First-principles data

Within r2SCAN ΔSCF on r2SCAN+rVV10 geometries, a C atom (bonded to 3 H and N; C-N 1.45 Å; one of 3 alike) of intact adsorbed Zr(NEtMe)4 on bare β-Si3N4(0001) (coverage 0.67 per nm²) (remark: its lab check passed, but had no case like this; the surface is metastable, as it has a lower form; partly dissociated, with a bond stretched by over 18%) is found to have a C 1s core-level binding energy (CLBE, from the surface's pre-adsorption vacuum level, aligned to one measured peak) of 291.20 eV. Within PBEsol ΔSCF on r2SCAN+rVV10 geometries, a surface C atom (bonded to 3 Si, and to Si of the adsorbate; level with the adsorbate-free surface's top heavy atom) beside reacted SiH4 (split into SiH3 (on C) and H (on Si)) on clean 4H-SiC (11-20) (adsorbed at an areal density of 0.93/nm²) (remark: its lab check passed, but had no case like this; other products may be lower) is found to have a C 1s core-level binding energy (CLBE, from the surface's pre-adsorption vacuum level, aligned to one measured peak) of 288.90 eV and a binding energy offset of the carbon 1s photoemission peak from the substrate's own peak of 0.79 eV. Within HSE06 ΔSCF on r2SCAN+rVV10 geometries, a C atom (in C4H13N2Si; bonded to 3 H and N; C-N 1.45 Å; one of 2 alike) of the adsorbed product of the step O-H* + SiH(NMe2)3 → O-SiH(NMe2)2* + HNMe2 on α-Al$_2$O$_3$(0001) chlorinated to 5.1 terminal Cl and 5.1 bridging OH per nm² (adsorbed at an areal density of 0.73/nm²) (remark: its lab check passed, but had no case like this; the product may have lower forms) is found to have a C 1s core-level binding energy (CLBE, from the surface's pre-adsorption vacuum level, aligned to one measured peak) of 292.11 eV. Within HSE06 ΔSCF on r2SCAN+rVV10 geometries, a C atom (in C12H10Co2O6; bonded to 3 C and Co) of reacted dicobalt hexacarbonyl tert-butylacetylene (rearranged) on bare m-ZrO$_2$(-111) surface (adsorbed at an areal density of 0.75/nm²) (remark: its lab check passed, but had no case like this; other products may be lower) is found to have a C 1s core-level binding energy (CLBE, from the surface's pre-adsorption vacuum level, aligned to one measured peak) of 290.25 eV. Within r2SCAN ΔSCF on r2SCAN+rVV10 geometries, a C atom (in CH3; bonded to 3 H, and to 3 Ta of the surface; one of 2 alike) of reacted InMe3 (split into CH3In (on Ta) and 2 × CH3 (on Ta)) on pristine Ta(110) (adsorbed at an areal density of 0.81/nm²) (remark: its lab check passed, but had no case like this; other products may be lower) is found to have an E$_B$(C 1s) (E$_F$ = 0, calibrated to one experimental line) of 284.13 eV. Within HSE06 ΔSCF on r2SCAN+rVV10 geometries, a C atom (bonded to 3 H and C; one of 3 alike) of intact adsorbed dicobalt hexacarbonyl tert-butylacetylene on hydroxylated monoclinic HfO$_2$ (-111) facet with 2.3 terminal OH and 2.3 μ-OH groups per nm² (adsorbed at an areal density of 0.76/nm²) (remark: its lab check passed, but had no case like this; less sure, as electrons probably drifted into a level that the hole pulls down) is found to have a C 1s core-level binding energy (CLBE, from the surface's pre-adsorption vacuum level, aligned to one measured peak) of 290.40 eV. A C atom (in C11H20O2; bonded to O and 2 C, and to C of the surface) of reacted 2,2,6,6-tetramethyl-3,5-heptanedione (enol) (turned into C12H23O2 (with CH3 from the slab, on Si)) on a-SiO$_2$ capped with 2.1 trimethylsiloxy and 2.1 OH groups per nm² (adsorbed at an areal density of 0.69/nm²) was studied in PBEsol ΔSCF on r2SCAN+rVV10 geometries (remark: its lab check passed, but had no case like this; one small patch, and a learned potential made the glass; the surface is metastable, as it has a lower form; other products may be lower), where its C 1s core-level binding energy (CLBE, from the surface's pre-adsorption vacuum level, aligned to one measured peak) equals 291.13 eV. Within PBEsol ΔSCF on r2SCAN+rVV10 geometries, a C atom (in C5H7O2; bonded to H and 2 C, and to W of the surface) of the adsorbed product of the step Cu(acac)2 → Cu(acac)* + acac* on pristine W(110) (adsorbed at an areal density of 0.88/nm²) (remark: its lab check passed, but had no case like this; the product may have lower forms) is found to have an E$_B$(C 1s) (E$_F$ = 0, calibrated to one experimental line) of 284.32 eV. Within RPBE ΔSCF on r2SCAN+rVV10 geometries, a C atom (in C8H24N4Ta; bonded to 3 H and N; one of 8 alike) of the adsorbed product of the step Ta(NMe2)5 → Ta(NMe2)4* + NMe2* on pristine Cu(111) (adsorbed at an areal density of 1.14/nm²) (remark: its lab check passed, but had no case like this; the product may have lower forms; the hole is probably overscreened in this small cell) is found to have an E$_B$(C 1s) (E$_F$ = 0, calibrated to one experimental line) of 286.23 eV. Within RPBE ΔSCF on r2SCAN+rVV10 geometries, a C atom (in C5HF4O2; bonded to H and 2 C, and to 2 Ti of the surface) of reacted hexafluoroacetylacetone (enol) (split into C5HF4O2 (on Ti), 2 × F (on Ti) and H (on Ti)) on pristine Ti(0001) (adsorbed at an areal density of 0.84/nm²) (remark: its lab check passed, but had no case like this; other products may be lower) is found to have an E$_B$(C 1s) (E$_F$ = 0, calibrated to one experimental line) of 284.66 eV. Within HSE06 ΔSCF on r2SCAN+rVV10 geometries, a C atom (in C2H6In; bonded to 3 H and In, and to Al of the surface) of reacted InMe3 (split into C2H6In (on Al and F) and CH3 (on Al)) on (0001) surface of AlN with three fluorine atoms for every four outermost aluminum atoms (adsorbed at an areal density of 1.00/nm²) (remark: its lab check passed, but had no case like this; the slab has an unscreened polarization field; the slab's own field lowers the top's lines by roughly 0.55 eV against the substrate's; other products may be lower) is found to have a C 1s core-level binding energy (CLBE, from the surface's pre-adsorption vacuum level, aligned to one measured peak) of 290.56 eV. A C atom (in C4H12O4Ti; bonded to 3 H and O; C-O 1.40 Å; one of 3 alike) of reacted Ti(OMe)4 (turned into C4H13O5Ti (with OH from the slab, on Si)) on Si(100)-(2×1), with one OH and one H on each dimer, and every OH on the same side of the row (coverage 0.85 per nm²) was studied in r2SCAN ΔSCF on r2SCAN+rVV10 geometries (remark: its lab check passed, but had no case like this; the surface is metastable, as it has a lower form; other products may be lower), where its C 1s core-level binding energy (CLBE, from the surface's pre-adsorption vacuum level, aligned to one measured peak) equals 291.33 eV. A C atom (in C2H3O2; bonded to 2 O and C) of the adsorbed product of the step OH* + AcOH → OAc* + H2O on surface-hydroxylated bixbyite-structured In$_2$O$_3$(111) bearing 3.4 bridge-bonded OH per nm² (adsorbed at an areal density of 0.56/nm²) was studied in PBEsol ΔSCF on r2SCAN+rVV10 geometries (remark: the product may have lower forms; less sure, as electrons probably drifted into a level that the hole pulls down), where its C 1s core-level binding energy (CLBE, from the surface's pre-adsorption vacuum level, aligned to one measured peak) equals 292.84 eV. Within RPBE ΔSCF on r2SCAN+rVV10 geometries, a C atom (bonded to H and 2 C, and to 2 Pd of the surface) of intact adsorbed Ru(EtCp)2 on pristine Pd(111) (adsorbed at an areal density of 0.95/nm²) (remark: its lab check passed, but had no case like this; partly dissociated, with a bond stretched by over 18%) is found to have an E$_B$(C 1s) (E$_F$ = 0, calibrated to one experimental line) of 284.13 eV. A C atom (bonded to 3 H and C; one of 9 alike) of intact adsorbed Ta(NtBu)(NEt2)3 on pristine Ru(0001) (adsorbed at an areal density of 0.63/nm²) was studied in r2SCAN ΔSCF on r2SCAN+rVV10 geometries (remark: its lab check passed, but had no case like this; a charge-transfer final state, so the main line may lie higher), where its E$_B$(C 1s) (E$_F$ = 0, calibrated to one experimental line) equals 285.15 eV. A C atom (in C2H6Al; bonded to 3 H and Al) of reacted AlMe2Cl (split into C2H6Al (on F, O and Zn) and Cl (on Zn)) on fluorinated wurtzite ZnO(10-10), with 11.9 F per nm² (coverage 0.75 per nm²) was studied in r2SCAN ΔSCF on r2SCAN+rVV10 geometries (remark: its lab check passed, but had no case like this; the surface is metastable, as it has a lower form; other products may be lower), where its C 1s core-level binding energy (CLBE, from the surface's pre-adsorption vacuum level, aligned to one measured peak) equals 288.94 eV. A C atom (bonded to 3 H and Pt; C-Pt 2.12 Å) of intact adsorbed Pt(MeCp)Me3 on clean c-TaN(100) with a distorted structure (adsorbed at an areal density of 0.65/nm²) was studied in RPBE ΔSCF on r2SCAN+rVV10 geometries (remark: its lab check passed, but had no case like this; the thin slab distorts; the surface is metastable, as it has a lower form; partly dissociated, with a bond stretched by over 18%; the slab is probably too thin, so it may be 0.4 eV off), where its E$_B$(C 1s) (E$_F$ = 0, calibrated to one experimental line) equals 283.86 eV. A C atom (in CO2; bonded to 2 O, and to N of the surface) of reacted CO2 (turned into CHNO2 (with NH from the slab, on Ti)) on (111) face of TiN with NH filling all positions of the missing next nitrogen layer (adsorbed at an areal density of 1.08/nm²) was studied in RPBE ΔSCF on r2SCAN+rVV10 geometries (remark: its lab check passed, but had no case like this; an idealized termination; other products may be lower), where its E$_B$(C 1s) (E$_F$ = 0, calibrated to one experimental line) equals 287.68 eV. Within r2SCAN ΔSCF on r2SCAN+rVV10 geometries, a C atom (in CH3O3S; bonded to 3 H and S) of the adsorbed product of the step OH* + MeSO3H → O3SMe* + H2O on hydroxylated rutile SnO$_2$(110), 4.7 OH_t and 4.7 OH_b per nm² (adsorbed at an areal density of 0.78/nm²) (remark: its lab check passed, but had no case like this; the product may have lower forms) is found to have a C 1s core-level binding energy (CLBE, from the surface's pre-adsorption vacuum level, aligned to one measured peak) of 290.68 eV. Within RPBE ΔSCF on r2SCAN+rVV10 geometries, a C atom (in C2H6N; bonded to 3 H and N; one of 2 alike) of the adsorbed product of the step Ta(NMe2)5 → Ta(NMe2)4* + NMe2* on bare Ir(111) (coverage 0.98 per nm²) (remark: its lab check passed, but had no case like this; the product may have lower forms) is found to have an E$_B$(C 1s) (E$_F$ = 0, calibrated to one experimental line) of 284.92 eV. Within HSE06 ΔSCF on r2SCAN+rVV10 geometries, a C atom (bonded to H and 2 C, and to Ge of the surface; one of 2 alike) of intact adsorbed Ru(EtCp)2 on bare Ge(100), with buckled dimers (p(2×2)) (coverage 0.78 per nm²) (remark: its lab check passed, but had no case like this; partly dissociated, with a bond stretched by over 18%) is found to have a C 1s core-level binding energy (CLBE, from the surface's pre-adsorption vacuum level, aligned to one measured peak) of 289.16 eV. Within PBEsol ΔSCF on r2SCAN+rVV10 geometries, a C atom (bonded to N and 3 C; C-N 1.49 Å, C-C 1.53 Å) of intact adsorbed SiH2(NHtBu)2 on bare NiSi(010), in the setting Pnma, whose b is the shortest axis (coverage 0.44 per nm²) (remark: its lab check passed, but had no case like this; the thin slab distorts; the surface is metastable, as it has a lower form) is found to have an E$_B$(C 1s) (E$_F$ = 0, calibrated to one experimental line) of 286.56 eV. A C atom (bonded to O and 3 C; C-O 1.42 Å, C-C 1.53 Å) of intact adsorbed Hf(OtBu)4 on pristine Mo(110) (adsorbed at an areal density of 0.65/nm²) was studied in r2SCAN ΔSCF on r2SCAN+rVV10 geometries (remark: its lab check passed, but had no case like this; the hole is probably overscreened in this small cell; a charge-transfer final state, so the main line may lie higher), where its E$_B$(C 1s) (E$_F$ = 0, calibrated to one experimental line) equals 286.92 eV. A C atom (bonded to 3 H and N; one of 2 alike) of intact adsorbed SiMe3(NMe2) on bare GaN(10-10) (coverage 1.01 per nm²) was studied in r2SCAN ΔSCF on r2SCAN+rVV10 geometries (remark: its lab check passed, but had no case like this; at best metastable, as a reacted form is lower), where its C 1s core-level binding energy (CLBE, from the surface's pre-adsorption vacuum level, aligned to one measured peak) equals 290.96 eV.